r2SCAN+rVV10 gives a surface O atom (bonded to Sn, and to Si of the adsorbate; accepting an H bond from O; level with the adsorbate-free surface's top heavy atom) beside the adsorbed product of the step O-H* + SiH3(NiPr2) → O-SiH3* + HNiPr2 on rutile SnO₂(110) hydroxylated to 4.7 terminal OH and 4.7 bridging OH per nm² (coverage 0.78 per nm²) (remark: the product may have lower forms) a r(O-Sn) of 2.01 Å, an O–Si bond length to the adsorbate of 1.64 Å and a d(H···A) of the H-bond accepted from O of 1.80 Å.